Calculated properties

PBE+D3(BJ) gives a two-dimensional crystal of ZrSe<sub>3</sub> (P2<sub>1</sub>/m, No. 11) (2 layers) a cleavage energy E<sub>cl</sub> of 0.45 J/m2.
vdW-DF-cx predicts that a sheet of InTe (R3m) (1 layer) has a cleavage energy E<sub>cl</sub> of 0.29 J/m2.
SevenNet-l3i5+D3(BJ) (machine-learned potential) predicts that a two-dimensional crystal of In<sub>2</sub>TeSe (P6<sub>3</sub>mc, No. 186) (3 layers) has a cleavage energy E<sub>cl</sub> of 0.26 J/m2.
PBE+D3(BJ) predicts that a two-dimensional crystal of Sb<sub>4</sub>Se<sub>5</sub>S (Pmn2<sub>1</sub>, No. 31) (1 layer) has a cleavage energy E<sub>cl</sub> of 0.54 J/m2.
PET-MAD-S 1.6+D3(BJ) (machine-learned potential) predicts that a two-dimensional crystal of W<sub>2</sub>Mo<sub>2</sub>S<sub>5</sub>Se<sub>3</sub> (Cm, No. 8) (2 layers) has a cleavage energy E<sub>cl</sub> of 0.51 J/m2.
PBE+D3(BJ) gives a two-dimensional crystal of VSnSe<sub>4</sub> (P2/m, No. 10) (2 layers) a cleavage energy E<sub>cl</sub> of 0.48 J/m2.
PET-MAD-S 1.6+D3(BJ) (machine-learned potential) predicts that a sheet of GaSe (C2/m) (3 layers) has a cleavage energy E<sub>cl</sub> of 0.24 J/m2.
PBE+D3(BJ) gives a two-dimensional crystal of rhombohedral ZnIn<sub>2</sub>S<sub>4</sub> (R3m, No. 160) (2 layers) a cleavage energy E<sub>cl</sub> of 0.67 J/m2.